crystal	symmetry	system	method	remark	result
rhombohedral lithium tantalate	R3c, no. 161	LiNbO3-type phase, stretched in the [10-11] direction under uniaxial stress conditions	DFT (r2SCAN)	-	ε_trans (⊥ load, ⊥ [-12-10]) at ε_axial = +1% -0.2 %; ε_trans (⊥ load, ⊥ [-12-10]) at ε_axial = +2.5% -0.5 %; ε_trans (⊥ load, ⊥ [-12-10]) at ε_axial = +5% -0.9 %; ε_trans (⊥ load, ⊥ [-12-10]) at ε_axial = +7.5% -1.2 %; ε_trans (⊥ load, ⊥ [-12-10]) at ε_axial = +8.8% -1.0 %; ε_trans (⊥ load, ⊥ [-12-10]) at ε_axial = +10% -0.9 %
monoclinic hafnia	P21/c, no. 14	baddeleyite, a < b < c, β = 100°, compressive load ∥ [001], other σij = 0	DFT (r2SCAN)	-	transverse strain along [010] at 12% compressive strain 2.7 %; transverse strain along [010] at 14% compressive strain 2.9 %; transverse strain along [010] at 16% compressive strain 3.3 %; transverse strain along [010] at 16.5% compressive strain 3.3 %; transverse strain along [010] at 17% compressive strain 3.4 %; transverse strain along [010] at 18% compressive strain 3.7 %
cubic silicon	Fd-3m, no. 227	constant hydrostatic P = 4 GPa, tension ∥ [111], other σij relaxed, σ and ε referenced to the state under P alone	DFT (r2SCAN)	-	ε_trans (⊥ load, ⊥ [1-10]) at ε_axial = +15% -2.1 %; ε_trans (⊥ load, ⊥ [1-10]) at ε_axial = +17.5% -2.2 %; ε_trans (⊥ load, ⊥ [1-10]) at ε_axial = +20% -2.5 %; ε_trans (⊥ load, ⊥ [1-10]) at ε_axial = +22.5% -2.6 %; ε_trans (⊥ load, ⊥ [1-10]) at ε_axial = +25% -2.9 %
orthorhombic titanium disilicide	Fddd, no. 70	C54-type structure, setting with b < a < c, [001] tensile loading, remaining stresses relaxed to zero	DFT (r2SCAN)	-	transverse strain along [100] at 1% tensile strain 0.0 %; transverse strain along [100] at 2.5% tensile strain -0.1 %; transverse strain along [100] at 5% tensile strain -0.3 %; transverse strain along [100] at 7.5% tensile strain -0.5 %
hexagonal cobalt	P63/mmc, no. 194	constant hydrostatic P = 8 GPa, tension ∥ [2-1-10], other σij relaxed, σ and ε referenced to the state under P alone	DFT (PBEsol)	-	ε_trans (⊥ load, ⊥ [0001]) at ε_axial = +1% -0.4 %; ε_trans (⊥ load, ⊥ [0001]) at ε_axial = +2.5% -1.1 %; ε_trans (⊥ load, ⊥ [0001]) at ε_axial = +5% -2.2 %; ε_trans (⊥ load, ⊥ [0001]) at ε_axial = +6.2% -2.8 %; ε_trans (⊥ load, ⊥ [0001]) at ε_axial = +7.5% -3.4 %; ε_trans (⊥ load, ⊥ [0001]) at ε_axial = +8.4% -3.8 %
cubic cadmium telluride	F-43m, no. 216	under [100] uniaxial tensile stress	DFT (r2SCAN)	-	transverse strain along [010] at 15% tensile strain -5.3 %; transverse strain along [010] at 17.5% tensile strain -6.0 %; transverse strain along [010] at 20% tensile strain -6.6 %; transverse strain along [010] at 22.5% tensile strain -7.2 %; transverse strain along [010] at 25% tensile strain -7.7 %; transverse strain along [010] at 27.5% tensile strain -8.2 %
germanium	Fd-3m, no. 227	ordered alloy with Pb on 1 of 16 Ge sites, electrically neutral F-43m cell of Ge15Pb, tensile test along [111], fully relaxed apart from the imposed strain	DFT (r2SCAN)	-	transverse strain along [1-10] at 15% tensile strain -1.6 %; transverse strain along [1-10] at 16.5% tensile strain -1.7 %; transverse strain along [1-10] at 17.5% tensile strain -1.9 %; transverse strain along [1-10] at 18.8% tensile strain -2.0 %; transverse strain along [1-10] at 20% tensile strain -2.3 %
W	Im-3m	in compression along [111], other stresses relaxed	DFT (r2SCAN)	-	transverse strain perpendicular to the loading direction and to [1-10] at 0.8% compressive strain 0.2 %; transverse strain perpendicular to the loading direction and to [1-10] at 2% compressive strain 0.6 %; transverse strain perpendicular to the loading direction and to [1-10] at 4% compressive strain 1.2 %; transverse strain perpendicular to the loading direction and to [1-10] at 6% compressive strain 1.8 %; transverse strain perpendicular to the loading direction and to [1-10] at 8% compressive strain 2.3 %; transverse strain perpendicular to the loading direction and to [1-10] at 10% compressive strain 2.9 %
hexagonal aluminum nitride	P63mc, no. 186	WZ, [2-1-13] tension, other σij = 0	DFT (r2SCAN)	-	ε_trans (⊥ load, ⊥ [01-10]) at ε_axial = +15% -5.3 %; ε_trans (⊥ load, ⊥ [01-10]) at ε_axial = +17.5% -6.4 %; ε_trans (⊥ load, ⊥ [01-10]) at ε_axial = +20% -7.8 %; ε_trans (⊥ load, ⊥ [01-10]) at ε_axial = +22.5% -9.3 %; ε_trans (⊥ load, ⊥ [01-10]) at ε_axial = +24.2% -11.0 %; ε_trans (⊥ load, ⊥ [01-10]) at ε_axial = +25% -11.7 %
cubic titanium mononitride	Fm-3m, no. 225	constant hydrostatic P = 4 GPa, tension ∥ [111], other σij relaxed, σ and ε referenced to the state under P alone	DFT (r2SCAN)	-	transverse strain along [1-10] at 1% tensile strain -0.2 %; transverse strain along [1-10] at 2.5% tensile strain -0.6 %; transverse strain along [1-10] at 5% tensile strain -1.1 %; transverse strain along [1-10] at 7.5% tensile strain -1.6 %; transverse strain along [1-10] at 10% tensile strain -2.1 %; transverse strain along [1-10] at 12.5% tensile strain -2.5 %
gallium(III) arsenide	F-43m, no. 216	ordered alloy with Cd on 1 of 8 Ga sites, electrically neutral F-43m cell of Ga7CdAs8, tensile test along [111], fully relaxed apart from the imposed strain	DFT (r2SCAN)	-	transverse strain along [1-10] at 15% tensile strain -2.3 %; transverse strain along [1-10] at 16.2% tensile strain -2.3 %; transverse strain along [1-10] at 17.5% tensile strain -2.4 %
rhombohedral LN	R3c, no. 161	LiNbO3 prototype, [10-10] compression, all other stresses zero	DFT (r2SCAN)	past the peak, where the crystal may have given way; past the first instability in r2SCAN	transverse strain along [-12-10] at 22.5% compressive strain 3.9 %
WC	P-6m2	WC-type structure, in tension along [10-10], other stresses relaxed	DFT (r2SCAN)	-	ε_trans (⊥ load, ⊥ [-12-10]) at ε_axial = +15% -1.7 %; ε_trans (⊥ load, ⊥ [-12-10]) at ε_axial = +17.5% -1.9 %; ε_trans (⊥ load, ⊥ [-12-10]) at ε_axial = +20% -2.0 %; ε_trans (⊥ load, ⊥ [-12-10]) at ε_axial = +22.5% -2.0 %; ε_trans (⊥ load, ⊥ [-12-10]) at ε_axial = +25% -2.1 %; ε_trans (⊥ load, ⊥ [-12-10]) at ε_axial = +27.5% -2.0 %
hexagonal zinc(II) oxide	P63mc, no. 186	WZ, [10-10] tension, other σij = 0	DFT (r2SCAN)	-	ε_trans (⊥ load, ⊥ [-12-10]) at ε_axial = +13.8% -6.9 %; ε_trans (⊥ load, ⊥ [-12-10]) at ε_axial = +14.5% -8.0 %; ε_trans (⊥ load, ⊥ [-12-10]) at ε_axial = +15% -9.4 %
trigonal silicon dioxide	P3121, no. 152	low-quartz structure, tension ∥ [0001], all other σij = 0	DFT (r2SCAN)	-	ε_trans (⊥ load, ⊥ [2-1-10]) at ε_axial = +42.5% -10.6 %; ε_trans (⊥ load, ⊥ [2-1-10]) at ε_axial = +45% -11.0 %
cubic nickel monoaluminide	Pm-3m, no. 221	under [211] uniaxial tensile stress	DFT (r2SCAN)	-	transverse strain along [01-1] at 1% tensile strain -0.5 %; transverse strain along [01-1] at 2.5% tensile strain -1.2 %; transverse strain along [01-1] at 5% tensile strain -2.4 %; transverse strain along [01-1] at 7.5% tensile strain -3.8 %; transverse strain along [01-1] at 10% tensile strain -5.1 %; transverse strain along [01-1] at 12.5% tensile strain -6.5 %
indium(III) phosphide	F-43m, no. 216	ordered alloy with Sc on 1 of 8 In sites, electrically neutral F-43m cell of In7ScP8, tensile test along [111], fully relaxed apart from the imposed strain	DFT (r2SCAN)	-	transverse strain along [1-10] at 1% tensile strain -0.3 %; transverse strain along [1-10] at 2.5% tensile strain -0.6 %; transverse strain along [1-10] at 5% tensile strain -1.2 %; transverse strain along [1-10] at 7.5% tensile strain -1.7 %; transverse strain along [1-10] at 10% tensile strain -2.1 %; transverse strain along [1-10] at 12.5% tensile strain -2.4 %
cubic niobium mononitride	Fm-3m, no. 225	under [111] uniaxial tensile stress	DFT (r2SCAN)	in r2SCAN the structure is unstable, or nearly so, even before it's strained	transverse strain along [1-10] at 45% tensile strain -8.7 %; transverse strain along [1-10] at 47.5% tensile strain -8.8 %; transverse strain along [1-10] at 50% tensile strain -9.0 %; transverse strain along [1-10] at 52.5% tensile strain -9.1 %; transverse strain along [1-10] at 55% tensile strain -9.2 %; transverse strain along [1-10] at 57.5% tensile strain -9.2 %
hexagonal tantalum mononitride	P-6m2, no. 187	WC-type phase, stretched in the [2-1-10] direction under uniaxial stress conditions	DFT (r2SCAN)	-	ε_trans (⊥ load, ⊥ [0001]) at ε_axial = +15% -3.9 %; ε_trans (⊥ load, ⊥ [0001]) at ε_axial = +17.5% -4.6 %; ε_trans (⊥ load, ⊥ [0001]) at ε_axial = +20% -5.4 %; ε_trans (⊥ load, ⊥ [0001]) at ε_axial = +22.5% -6.2 %; ε_trans (⊥ load, ⊥ [0001]) at ε_axial = +25% -7.3 %; ε_trans (⊥ load, ⊥ [0001]) at ε_axial = +27.5% -8.4 %
cubic ruthenium aluminide	Pm-3m, no. 221	compressive loading in the [110] direction, uniaxial stress state	DFT (r2SCAN)	run without spin, though a magnetic state lies lower at the highest stress	transverse strain perpendicular to the loading direction and to [001] at 0.8% compressive strain 0.1 %; transverse strain perpendicular to the loading direction and to [001] at 2% compressive strain 0.3 %; transverse strain perpendicular to the loading direction and to [001] at 4% compressive strain 0.6 %; transverse strain perpendicular to the loading direction and to [001] at 6% compressive strain 0.9 %; transverse strain perpendicular to the loading direction and to [001] at 8% compressive strain 1.4 %; transverse strain perpendicular to the loading direction and to [001] at 10% compressive strain 1.9 %
cubic tantalum metal	Im-3m, no. 229	under [221] uniaxial tensile stress	DFT (r2SCAN)	past the first instability in r2SCAN	transverse strain along [1-10] at 22.5% tensile strain -3.6 %; transverse strain along [1-10] at 25% tensile strain -3.5 %; transverse strain along [1-10] at 27.5% tensile strain -3.5 %; transverse strain along [1-10] at 30% tensile strain -3.2 %; transverse strain along [1-10] at 32.5% tensile strain -2.7 %; transverse strain along [1-10] at 35% tensile strain -2.2 %
Si3N4	P63/m	β-Si3N4-type structure, in tension along [0001], other stresses relaxed	DFT (r2SCAN)	-	ε_trans (⊥ load, ⊥ [2-1-10]) at ε_axial = +15% -2.9 %; ε_trans (⊥ load, ⊥ [2-1-10]) at ε_axial = +17.5% -3.5 %; ε_trans (⊥ load, ⊥ [2-1-10]) at ε_axial = +20% -4.2 %; ε_trans (⊥ load, ⊥ [2-1-10]) at ε_axial = +22.5% -5.0 %; ε_trans (⊥ load, ⊥ [2-1-10]) at ε_axial = +25% -6.0 %; ε_trans (⊥ load, ⊥ [2-1-10]) at ε_axial = +26.2% -6.8 %
GaN	P63mc	wurtzite structure, under a constant hydrostatic pressure of 4 GPa, in tension along [2-1-10], other stresses relaxed, stress and strain counted from the hydrostatic state	DFT (r2SCAN)	-	ε_trans (⊥ load, ⊥ [0001]) at ε_axial = +26.2% -12.9 %
cubic molybdenum	Im-3m, no. 229	constant hydrostatic P = 8 GPa, tension ∥ [111], other σij relaxed, σ and ε referenced to the state under P alone	DFT (r2SCAN)	-	ε_trans (⊥ load, ⊥ [1-10]) at ε_axial = +15% -4.4 %; ε_trans (⊥ load, ⊥ [1-10]) at ε_axial = +17.5% -5.0 %; ε_trans (⊥ load, ⊥ [1-10]) at ε_axial = +20% -5.5 %; ε_trans (⊥ load, ⊥ [1-10]) at ε_axial = +22.5% -6.1 %; ε_trans (⊥ load, ⊥ [1-10]) at ε_axial = +25% -6.8 %; ε_trans (⊥ load, ⊥ [1-10]) at ε_axial = +27.5% -7.5 %
cubic iridium	Fm-3m, no. 225	compressive loading in the [100] direction, uniaxial stress state	DFT (r2SCAN)	past the first instability in r2SCAN	transverse strain perpendicular to the loading direction and to [010] at 10% compressive strain 3.8 %; transverse strain perpendicular to the loading direction and to [010] at 12% compressive strain 5.0 %; transverse strain perpendicular to the loading direction and to [010] at 14% compressive strain 6.4 %; transverse strain perpendicular to the loading direction and to [010] at 15% compressive strain 7.1 %; transverse strain perpendicular to the loading direction and to [010] at 16% compressive strain 8.1 %
cubic indium(III) antimonide	F-43m, no. 216	under [100] uniaxial tensile stress	DFT (r2SCAN)	-	transverse strain along [010] at 15% tensile strain -4.1 %; transverse strain along [010] at 17.5% tensile strain -4.6 %; transverse strain along [010] at 20% tensile strain -5.1 %; transverse strain along [010] at 22.5% tensile strain -5.5 %; transverse strain along [010] at 25% tensile strain -6.2 %; transverse strain along [010] at 27.5% tensile strain -6.8 %
cubic cobalt disilicide	Fm-3m, no. 225	CaF2-type, under uniaxial tensile stress along [111]	DFT (r2SCAN)	-	transverse strain along [1-10] at 1% tensile strain -0.3 %; transverse strain along [1-10] at 2.5% tensile strain -0.7 %; transverse strain along [1-10] at 5% tensile strain -1.4 %; transverse strain along [1-10] at 7.5% tensile strain -2.2 %; transverse strain along [1-10] at 8.8% tensile strain -2.6 %